Simulation summary

We ran r²SCAN on Mn2Rh3Ge(010) surface [Cmmm, #65] (film thickness 12.8 Å) and found that its surface energy is 1.66 J/m2.
When Ti3Ru(010) surface [Immm, #71] (film thickness 4.4 Å) is calculated with rMS-RPBEl (remark: doubtful: it includes the strain energy of another functional's geometry), the surface energy is 2.07 J/m2.